At the GGA-PBEsol level, ordered Hf<sub>0.25</sub>Ti<sub>0.75</sub>O<sub>2</sub> in P2 shows a directionally averaged hole effective mass (harmonic mean) of 1.983 m0.
At the GGA-PBE level, NaLiI6O16 in P-4 (+1.6% biaxial strain in the (100) plane) (remark: doubtful: the cells may differ in a second way, such as a distortion that only some of them made, so their differences needn't come from the stated change) shows a directionally averaged hole effective mass (harmonic mean) of 4.466 m0, a ΔE vs. the undeformed cell of -0.689 meV per atom and a direction-averaged in-plane stress σ<sub>ip</sub> (positive for tension) of 0.245 GPa.
According to GGA-PBE, Ba2CaSn3O9 in Amm2 (remark: doubtful) has a directionally averaged hole effective mass (harmonic mean) of 1.053 m0.
According to RPBE, AlInMgO<sub>4</sub> in R3m (at p = 6 GPa) has a directionally averaged hole effective mass (harmonic mean) of 2.535 m0.
According to GGA-PBEsol, ordered Zr<sub>0.5</sub>Hf<sub>0.5</sub>O<sub>2</sub> in P2<sub>1</sub> (remark: doubtful) has a directionally averaged hole effective mass (harmonic mean) of 2.621 m0.
At the WC level, NbTaNa<sub>2</sub>O<sub>6</sub> in P4/mmm (remark: doubtful) shows a directionally averaged hole effective mass (harmonic mean) of 1.618 m0.
According to GGA-PBEsol, WGePbO<sub>6</sub> in P2 (using the ZrGePbO<sub>6</sub> cell parameters) (remark: doubtful) has a directionally averaged hole effective mass (harmonic mean) of 1.887 m0.
At the GGA-PBE level, NbTaO<sub>5</sub> in Pm (biaxial ε<sub>∥</sub> = +2.4%, (010) plane) (remark: doubtful) shows a directionally averaged hole effective mass (harmonic mean) of 2.181 m0.